- gas-phase reaction Nb(N(CH3)2)5 + CH3OH → Nb(N(CH3)2)4(CH3O) + HN(CH3)2: ωB97X-D3(BJ) r(Nb–O) for the bond formed in the first product 1.97 Å, Mayer bond order of the new Nb-O bond in the first product 0.94, q_Hirshfeld(Nb) in product 1 0.88 e, d(H–N) of the new bond in the second product 1.01 Å, Mayer bond order of the new H-N bond in the second product 0.98